Computed values

Task: estimate the DD-PBE0 on HSE06 geometries result for a defect pair of substitutional Hf on the Al site and an O vacancy in theta-Al2O3 (charge 0, spin 1/2, on the Al site with 6 O at a mean 1.93 Å and the O site with 3 Al at a mean 1.79 Å, about Cs symmetry, nucleus: Al with 6 O at 1.86 to 2.02 Å, 3.21 Å from the atom with the most spin, mean of 2 alike).
Answer: ²⁷Al C_Q 3.40 MHz and integrated spin magnetization in the atom's Voronoi volume 0.002 electrons